Computed values

| formula | symmetry | case | theory | remark | result | experiment |
|---|---|---|---|---|---|---|
| In5AlSb6 | Pmm2 | neutral In vacancy (site 3 of 3), 24-atom cell | GGA-PBEsol | - | mean outward shift of the defect site's first shell of neighbours -0.461 Å; largest shift of a host atom 0.538 Å | - |
| orthorhombic HfSiO4 | Cmmm | - | HSE06@PBE | - | calculated widest gap near the Fermi level 3.776 eV; calculated gap between filled and empty levels 3.776 eV | HfSiO4 (amorphous): band gap = 6.0 eV |
| cubic BaSrSnPbO6 | F-43m | - | GGA-PBE | doubtful: it includes the strain energy of another functional's geometry | energy of mixing from Ba2SnPbO6 and Sr2SnPbO6 in the Fm-3m structure 3.073 meV/atom | - |
| monoclinic Mo2ReS5Se | Cm | atomically thin sheet, 2 monolayers | PBE+D3(BJ) | doubtful | work function 4.02 eV | - |
| SnSO4 | - | atomically thin sheet | GGA-PBEsol | - | electron affinity 3.65 eV | - |
| trigonal HfSnS4 | P-3m1 | Nb_Hf, 1 out of 4 | PBE+D3(BJ) | doubtful | net spin moment of the cell 0.925 μB; largest spin moment on one atom 0.486 μB | - |
| Pb2SSe | P4mm | - | r²SCAN | - | volume 28.2 Å³ per atom | - |
| tetragonal CaZrPt6 | P4/mmm | Pt_i[0], 32-site supercell, all Δμ = 0 relative to the elemental phases | PET-OMat-S (machine-learned potential) | - | defect formation energy 3.14 eV | - |